Calculated properties

Within r2SCAN meta-GGA, MnCo2 [P-3m1, trigonal] is found to have a density of 8.08 g/cm³, an energy above competing phases of 108 meV/atom, a cohesive energy of 4.27 eV/atom and a states at Fermi level of 0.59 per eV per atom.